- Ti2Si3C5 in P3m1, at 5 GPa: r²SCAN mean high-frequency relative permittivity 10.32, directionally averaged long-wavelength refractive index 3.212
- Ti4MoAl3 in Cm, -3% biaxial strain in the (100) plane, other dimensions held: EAM (force field) (remark: doubtful) E_strained − E_unstrained 23.91 meV/atom, ⟨σ∥⟩ (tension positive) -7.792 GPa
- In2AlSb3 in I-4m2, on the lattice of In2GaSb3: DFT-LDA mean NN distance 2.709 Å, average distance from the Al site to its 4 nearest neighbors 2.657 Å
- ZnHgSeTe in P3m1: WC (remark: doubtful) Voigt–Reuss–Hill shear modulus 10.70 GPa, E_VRH 30.13 GPa, C11 65.56 GPa, C12 47.77 GPa, C13 41.39 GPa, C33 104.6 GPa